DFT results

crystal  space group  theory  me* [m_e]
Na4H4TeSSe2  Cm, no. 8  HSE  0.30
In3AlPSb3  Amm2, no. 38  HSE  0.05